[TASK] TlFe₂S₃ [Cmcm], neutral sulfur vacancy defect (VS) (4-fold site), simulation box of 24 atoms: density of electronic states g(E) within roughly 0.4 eV on either side of the Fermi level = 0.436 states/eV per atom, electron spin polarization in an energy window around EF = 2.82 %, maximum site-projected spin moment = 3.391 μB
[PET-MAD-S 1.6 (machine-learned potential)] Ag₃Pt₂La [P6/mmm], neutral lanthanum vacancy defect (VLa), vs. pure elements, 36 atoms/cell: defect formation energy = 4.90 eV
[HISS] NbPo2H [R3m], sheet, 2 layers: CBM depth below vacuum = 3.28 eV
[rev-vdW-DF2] ZrSSe [Cm]: heat of formation = -1.54 eV per atom